Computed values

Within HSE06, the (100) surface of Ti2RuB2 [P4/mbm] (5.8 Å film) (remark: doubtful) is found to have a work function of 3.79 eV.

The (11-20) surface of VW3CN3 [P3m1] (4.3 Å film) was studied in r²SCAN, where its work function equals 4.34 eV.